We ran HSE03 on the (110) facet of Al2SiSe in I-42d (thickness t = 8.0 Å) and found that its calculated minimum vertical band gap is 1.332 eV.
We ran HSE06 hybrid DFT on the (100) facet of SrMgAu5 in I-4m2 (thickness t = 3.6 Å) (remark: doubtful: it includes the strain energy of another functional's geometry) and found that its specific surface energy is 0.93 J/m2.
We ran SOGGA on the (010) facet of ScNbCo2Sb2 in Pmn21 (thickness t = 8.4 Å) and found that its electron affinity χ is 4.20 eV.
When Pt2Pd3Cu in P4/mmm is calculated with HSE06 hybrid DFT, the N(E) within ~0.2 eV of E_F is 0.889 states/eV per atom.
We ran optB88-vdW on substitutional Ti on the Sn site in RuSn2 in I4/mcm (1-in-16 replacement) (remark: doubtful: it includes the strain energy of another functional's geometry) and found that its ΔE_sub is -0.75 eV.
When a neutral S-site vacancy (next to 4 Cd) in MgCd5S2Se4 in R3 (pure-element reservoirs, 24-atom supercell) is calculated with SevenNet-l3i5 (machine-learned potential), the E_f is 2.83 eV.
When La2Ag2SiSn in P3m1 is calculated with DFT (PBEsol), the bulk modulus B is 75 GPa.
We ran r2SCAN meta-GGA on the (100) facet of La2AgCu in Pmn21 (thickness t = 9.4 Å) and found that its mean nearest-neighbour distance is 2.911 Å, its film thickness (nucleus to nucleus) is 7.134 Å and its smallest interatomic separation is 2.736 Å.
We ran HSE12s on a neutral In-site vacancy in Au3Ag2In in P-6m2 (simulation box of 24 atoms) (remark: doubtful) and found that its N(E) within ~0.4 eV of E_F is 0.280 states/eV per atom.
We ran PET-OMat-S (machine-learned potential) on the (110) facet of Hf2Zr2TiN5 in I4mm (thickness t = 6.7 Å) and found that its specific surface energy is 1.10 J/m2.
When Y2TeSe in P63/mmc is calculated with HSE06 hybrid DFT, the N(E) within ~0.2 eV of E_F is 0.233 states/eV per atom.
We ran DFT (PBEsol) on InGa4As4Sb in Cm and found that its volume per atom is 24.8 Å³ per atom.